Task: estimate the SevenNet-l3i5 (machine-learned potential) result for Ag₂SiS₃ in P2₁/c.
Answer: formation enthalpy -0.38 eV atom⁻¹